r²SCAN+rVV10 run on clean Mo(110), (ethylcyclopentadienyl)(pyrrolyl)ruthenium adsorbed, A = 1.12 nm² per cell (remark: the adsorbed molecule has a nearly broken bond) finished: shortest ruthenium–molybdenum distance, from the molecule to the surface = 2.33 Å, shortest nitrogen–molybdenum distance, from the molecule to the surface = 2.16 Å, shortest carbon–molybdenum distance, from the molecule to the surface = 2.31 Å, maximum adsorption-induced Ru–C bond stretching in the molecule = 67 %, Bader charge of the adsorbate = -1.72 e